Computed values

Q: What does DFT (r2SCAN) give for the Pt-Ag compound PtAg3 (No. 166)?
A: The L* is 86, the a* value is 0.00, the yellowness (b*) is 16 and the CIELAB chroma is 16.

Q: What does DFT (r2SCAN) give for Y2CoRh (P4/mmm)?
A: The L* is 74, the a* value is 1, the yellowness (b*) is -1 and the CIELAB chroma is 1.

Q: What does DFT (r2SCAN) give for scandium zirconium copper silicide (Sc2ZrCu4Si4) (No. 71)?
A: The L* is 77, the a* value is -3, the yellowness (b*) is 1 and the CIELAB chroma is 3.

Task: estimate the DFT (r2SCAN) result for CaSc3Zn4 (P4/mmm).
Answer: L* 75, a* value 1, yellowness (b*) 2 and CIELAB chroma 2

Q: What does r2SCAN+rVV10 give for La8Ge3SbTe4 (R-3m)?
A: The L* is 64, the a* value is -2, the yellowness (b*) is -2 and the CIELAB chroma is 3.

Task: estimate the r2SCAN+rVV10 result for BiLa4SeTe2 (No. 10).
Answer: L* 57, a* value -2, yellowness (b*) -4 and CIELAB chroma 4

Task: estimate the DFT (r2SCAN) result for AsPt6SiSr2 (No. 166).
Answer: L* 75, a* value 0.00, yellowness (b*) 0.00 and CIELAB chroma 0.00

Q: What does DFT (r2SCAN) give for Nb14WMo (Cmmm)?
A: The L* is 80, the a* value is 1, the yellowness (b*) is 0.00 and the CIELAB chroma is 1.

Q: What does r2SCAN+rVV10 give for Bi2La4PS (No. 74)?
A: The L* is 64, the a* value is -2, the yellowness (b*) is -5 and the CIELAB chroma is 5.

Task: estimate the DFT (r2SCAN) result for the Ti-Cu compound TiCu9 (No. 12).
Answer: L* 85, a* value -3, yellowness (b*) 2 and CIELAB chroma 3

Task: estimate the r2SCAN+rVV10 result for BaCd2SbP (P3m1).
Answer: L* 71, a* value 2, yellowness (b*) 1 and CIELAB chroma 2

Task: estimate the r2SCAN+rVV10 result for ordered Ba0.5Ca0.5IrSi (No. 99).
Answer: L* 72, a* value 0.00, yellowness (b*) 10 and CIELAB chroma 10

Task: estimate the r2SCAN+U result for Sr3Ti2NbO9 (P-3m1).
Answer: L* 35, a* value -3, yellowness (b*) -11 and CIELAB chroma 11

Task: estimate the DFT (r2SCAN) result for the La-Y-Pd compound LaYPd (No. 14).
Answer: L* 80, a* value 3, yellowness (b*) 7 and CIELAB chroma 8

Q: What does DFT (r2SCAN) give for B2GeMg2Ni5 (No. 127)?
A: The L* is 77, the a* value is 0.00, the yellowness (b*) is 4 and the CIELAB chroma is 4.

Q: What does DFT (r2SCAN) give for SbSc2Si (No. 63)?
A: The L* is 74, the a* value is -3, the yellowness (b*) is 3 and the CIELAB chroma is 4.